1. monoclinic hafnium(IV) oxide (No. 14), Sn_{Hf}–Ti_{Hf}, charge 0: r²SCAN (remark: such values missed their lab check) initial-state O 1s binding-energy shift from the perfect crystal (one atom 1.2 Å from the defect's centre) 0.28 eV, initial-state O 1s binding-energy shift from the perfect crystal (one atom 1.3 Å from the defect's centre) 0.22 eV, initial-state O 1s binding-energy shift from the perfect crystal (one atom 2.4 Å from the defect's centre) 0.38 eV, initial-state O 1s binding-energy shift from the perfect crystal (mean over 2 atoms 2.6 Å from the defect's centre) 0.15 eV, initial-state O 1s binding-energy shift from the perfect crystal (one atom 2.7 Å from the defect's centre) -0.16 eV, initial-state O 1s binding-energy shift from the perfect crystal (one atom 3.0 Å from the defect's centre) 0.03 eV
2. alpha-aluminum(III) oxide, Si_{Al}–O_{i}, charge -3: r²SCAN (remark: such values missed their lab check) initial-state O 1s binding-energy shift from the perfect crystal (one atom 0.2 Å from the defect's centre) -1.69 eV, initial-state O 1s binding-energy shift from the perfect crystal (one atom 2.1 Å from the defect's centre) -1.16 eV, initial-state O 1s binding-energy shift from the perfect crystal (one atom 2.2 Å from the defect's centre, the lower in value of 2 sorts there) -2.51 eV, initial-state O 1s binding-energy shift from the perfect crystal (one atom 2.2 Å from the defect's centre, the higher in value of 2 sorts there) -1.91 eV, initial-state O 1s binding-energy shift from the perfect crystal (one atom 2.5 Å from the defect's centre) -2.28 eV, initial-state O 1s binding-energy shift from the perfect crystal (one atom 3.5 Å from the defect's centre, the lower in value of 2 sorts there) -1.02 eV
3. monoclinic gallium sesquioxide, Hf_{Ga}–O_{i}, charge -1, on the Ga site with 6 O at 1.94 to 2.07 Å: r²SCAN (remark: such values missed their lab check) initial-state O 1s binding-energy shift from the perfect crystal (mean over 2 atoms 3.1 Å from the defect's centre, the higher in value of 2 sorts there) -0.46 eV, initial-state O 1s binding-energy shift from the perfect crystal (mean over 2 atoms 3.6 Å from the defect's centre) -0.49 eV
4. cubic Sc2O3 (Ia-3), F on O's site next to a vacancy of O, charge -1: r²SCAN (remark: such values missed their lab check) initial-state O 1s binding-energy shift from the perfect crystal (one atom 2.0 Å from the defect's centre) -0.08 eV, initial-state O 1s binding-energy shift from the perfect crystal (one atom 3.1 Å from the defect's centre, the lower in value of 2 sorts there) -0.15 eV, initial-state O 1s binding-energy shift from the perfect crystal (one atom 3.1 Å from the defect's centre, the higher in value of 2 sorts there) -0.03 eV, initial-state O 1s binding-energy shift from the perfect crystal (one atom 3.2 Å from the defect's centre) -0.15 eV, initial-state O 1s binding-energy shift from the perfect crystal (one atom 3.3 Å from the defect's centre) -0.05 eV, initial-state O 1s binding-energy shift from the perfect crystal (one atom 3.8 Å from the defect's centre) -0.02 eV